Computed values

Neutral antimony on the sulfur site (Sb_S) (site 3 of 4) in a sheet of Sb6S4Se2Te3 (periodic cell with 30 atoms) was studied in GGA-PBEsol, where its separation of the outermost nuclei along the surface normal equals 7.190 angstrom, its average displacement of first-nearest-neighbor atoms away from the defect site equals -0.044 angstrom and its maximum host-atom displacement equals 0.120 angstrom.
A neutral W-on-Se antisite (site 3 of 6) in a sheet of PdZrWSe6 (27-atom cell) was studied in r²SCAN, where its separation of the outermost nuclei along the surface normal equals 4.147 angstrom and its maximum host-atom displacement equals 0.685 angstrom.
Within r2SCAN+D3(BJ), a two-dimensional (2D) nanosheet of tetragonal antiperovskite Li2HOCl (5 monolayers) is found to have a separation of the outermost nuclei along the surface normal of 20.60 angstrom and a mean spacing of neighbouring layers of 4.402 angstrom.
Within HSE, substitutional hafnium on the zirconium site (Hf_Zr) in a sheet of ZrSe2I2 (16.7% Hf doping) is found to have a separation of the outermost nuclei along the surface normal of 4.268 angstrom and a ⟨d_NN⟩ (dopant site, 8-fold coordination) of 2.861 angstrom.
Within GGA-PBEsol, a neutral arsenic-site vacancy (V_As) in a sheet of Sb3AsS6 (periodic cell with 40 atoms) is found to have a separation of the outermost nuclei along the surface normal of 5.270 angstrom, an average displacement of first-nearest-neighbor atoms away from the defect site of 0.410 angstrom and a maximum host-atom displacement of 0.642 angstrom.
Within GGA-PBEsol, a neutral tellurium-site vacancy (V_Te) (site 6 of 6) in a sheet of InGa2Te3 (periodic cell with 36 atoms) is found to have a separation of the outermost nuclei along the surface normal of 5.720 angstrom, an average displacement of first-nearest-neighbor atoms away from the defect site of -0.348 angstrom and a maximum host-atom displacement of 0.451 angstrom.
Within r²SCAN, a neutral Te vacancy (next to 3 Sb) in a sheet of ScSbSe2Te (30-atom cell) is found to have a separation of the outermost nuclei along the surface normal of 6.843 angstrom, an average displacement of first-nearest-neighbor atoms away from the defect site of -0.178 angstrom and a maximum host-atom displacement of 0.377 angstrom.
A neutral selenium-site vacancy (v_Se) (next to 2 Hf and 1 V) in a sheet of HfTiV2Se8 (periodic cell with 36 atoms) was studied in GGA-PBEsol (remark: doubtful), where its separation of the outermost nuclei along the surface normal equals 3.425 angstrom, its average displacement of first-nearest-neighbor atoms away from the defect site equals 0.333 angstrom and its maximum host-atom displacement equals 0.437 angstrom.